Simulation summary

Calculations on a (1 0 0)-oriented tetragonal Nb4N3 surface (slab thickness = 8.7 Å) with DFT (PBEsol) yield a work function φ of 3.21 eV.

With MACE-MPA-0 (machine-learned potential), we obtain for CsRbSnI6 in F-43m, #216 a GH of 3.41 GPa, a Young's modulus (Voigt–Reuss–Hill average) of 9.12 GPa, an ω_max(Γ) of the simulation cell of 148.3 cm^-1 and a polycrystalline Poisson's ratio ν (Hill average) of 0.338.

Calculations on a (10-10)-oriented NiAs-type CrSb surface (slab thickness = 7.0 Å) with PET-OMat-S (machine-learned potential) yield an E_surf of 0.90 J m⁻².

Calculations on NbMoN2 in P63/mmc, #194 with DFT (PBE) yield a minimum optical phonon frequency ω_min at the Γ point (imaginary modes negative) of 135.3 cm^-1.

Calculations on a neutral vanadium vacancy defect (8-fold site) in TaNbV2O10 in Pm, #6 (28-atom supercell) with DFT (PBE) (remark: doubtful: the result may have an error that comes from the set-up or the analysis) yield an average outward breathing displacement of the defect's nearest neighbours of -0.186 Å.

With DFT (PBEsol), we obtain for chlorine on the sulfur site in antifluorite K2S (1-in-8 replacement) (remark: doubtful) a total spin moment per cell of 0.088 μB and a maximum local spin moment of 0.001 μB.

With PET-OMat-S (machine-learned potential), we obtain for In2GaP3 in Cmc21 a volume of 24.4 Å³ per atom.

With PW91, we obtain for a (0 0 1)-oriented MoGe2 surface in Pnma, #62 (slab thickness = 12.8 Å) a work function φ of 3.71 eV.

With LAK, we obtain for Na2Mg2SbP in Cm, #8 (remark: doubtful: it includes the strain energy of another functional's geometry) a formation energy of -0.48 eV per atom.

With DFT (r2SCAN), we obtain for a (1 1 1)-oriented Rb2OsBr6 surface in Fm-3m, #225 (slab thickness = 17.9 Å) (remark: doubtful: it includes the strain energy of another functional's geometry) an E_surf of 0.08 J m⁻².

Calculations on a neutral yttrium antisite on the scandium site in YScIn2N4 in P4/mmm, #123 (32-atom cell, μi = μi(pure element)) with PET-OMAD-S (machine-learned potential) yield an E_form of 0.24 eV.

Calculations on selenium on the phosphorus site (4-fold site) in InBP2 in R3m, #160 (1-in-14 replacement) with vdW-DF (remark: doubtful: it includes the strain energy of another functional's geometry) yield a substitution energy of 0.59 eV.

With DFT (PBE), we obtain for In2GaN3 in Cmc21 a unit cell dimension a of 3.446 Å, a b-axis length of 18.08 Å, a cell length c of 5.589 Å, a density ρ of 6.511 g/cc, a ⟨dNN⟩ of 2.073 Å and an avg. distance from Ga to its 4 NNs of 2.004 Å.

With DFT (PBEsol), we obtain for zirconium on the tantalum site in TiTaSi2 in R-3m, #166 (25% Zr doping) a density of states N(E) averaged over approximately EF ± 0.4 eV of 0.517 states/eV per atom.

With DFT (PBE), we obtain for a (1 0 0)-oriented ZrTi2O surface in Cmmm, #65 (slab thickness = 7.0 Å) a density of states N(E) averaged over approximately EF ± 0.2 eV of 1.262 states/eV per atom.

Calculations on a (0 0 1)-oriented ordered Zr0.5Ti0.5O2 surface in P21, #4 (slab thickness = 5.1 Å) with DFT (PBE) yield a ⟨dNN⟩ of 1.942 Å, a separation of the film's two opposite outermost atomic planes of 4.418 Å and a minimum distance between any two atoms of 1.904 Å.